Calculated properties

When In2GaAlSb4 (space group Pm, #6) is calculated with HSEsol, the theoretical VBM–CBM gap is 0.36 eV.
We ran r²SCAN+SOC on Ti2TaNbCu8 (space group C2/m, #12) ((010) in-plane biaxial strain of +1%) and found that its theoretical VBM–CBM gap is 0.00 eV.
When Hf2Zn (space group I4/mmm) is calculated with r²SCAN, the theoretical VBM–CBM gap is 0.00 eV.
We ran HSE06 on Li3NbO4 (space group I4/mmm, #139) (at a pressure of 6 GPa) and found that its theoretical VBM–CBM gap is 2.56 eV.
We ran r²SCAN on Nb2Pt (space group I4/mcm, #140) (under biaxial strain of +1.6% in the (001) plane, other dimensions fixed) and found that its theoretical VBM–CBM gap is 0.00 eV. Experiment gives unstrained Nb2Pt (P42/mnm) a band gap of 0 eV (a metal, no gap).
When Hf2Zr2O (space group P-3m1, #164) is calculated with HSEsol, the theoretical VBM–CBM gap is 0.00 eV.
We ran HSE06 on In2Al3As3Bi2 (space group Imm2, #44) and found that its theoretical VBM–CBM gap is 0.23 eV.
We ran HSE06 on GeSi3O8 (space group Pmmm, #47) and found that its theoretical VBM–CBM gap is 6.22 eV.
We ran PBE0 on InGaSbAs (space group Cc, #9) and found that its theoretical VBM–CBM gap is 1.05 eV.
We ran EV93 on W4Te5Se3 (space group Cm, #8) and found that its theoretical VBM–CBM gap is 1.05 eV.
We ran HSE06 on MgCuAgSiSe4 (space group I-4) and found that its theoretical VBM–CBM gap is 1.85 eV.
When HgZnSSe (space group P3m1, #156) ((0001) in-plane biaxial strain of +2%) is calculated with optPBE-vdW, the theoretical VBM–CBM gap is 0.00 eV.
When In5NP2As2 (space group R3m, #160) (at a pressure of 1 GPa) is calculated with HSE06, the theoretical VBM–CBM gap is 0.00 eV.
When GeSi8C (space group R3m, #160) is calculated with HSE12s, the theoretical VBM–CBM gap is 0.00 eV.
When Y2AuZnSi2 (space group P-6m2, #187) is calculated with vdW-DF-C09, the theoretical VBM–CBM gap is 0.00 eV.
We ran HSE06 on MgCoGe (space group P4/nmm, #129) ((001) in-plane biaxial strain of +0.75%) and found that its theoretical VBM–CBM gap is 0.00 eV.
When SrZrN2 (space group R-3m, #166) (under biaxial strain of +3.6% in the (0001) plane, other dimensions fixed) is calculated with HSE06, the theoretical VBM–CBM gap is 1.30 eV.
We ran HSE06 on Ti2NbV2Fe (space group C2/m, #12) (under biaxial strain of -4.5% in the (100) plane, other dimensions fixed) and found that its theoretical VBM–CBM gap is 0.00 eV.
When TaB (space group Cmcm, #63) ((001) in-plane biaxial strain of -0.8%) is calculated with HSE06, the theoretical VBM–CBM gap is 0.00 eV. Measurements on unstrained TaB (Cmcm) find a band gap of 0 eV (a metal, no gap).
When Zn2SeS (space group P-4m2, #115) (2:2 superlattice) is calculated with HSE06, the theoretical VBM–CBM gap is 2.79 eV.
We ran HSE06 on TiBiS2 (space group P-6m2) (+3.6% shear strain between [11-20] and [0001]) and found that its theoretical VBM–CBM gap is 0.00 eV.
We ran rev-vdW-DF2 on InGaTe2 (space group Cm, #8) and found that its theoretical VBM–CBM gap is 0.00 eV.
We ran MS0 on Ca2AlTaO6 (space group R-3, #148) and found that its theoretical VBM–CBM gap is 4.48 eV.
When Sr3BPO3 (space group P63/mmc, #194) is calculated with HSE06, the theoretical VBM–CBM gap is 2.95 eV.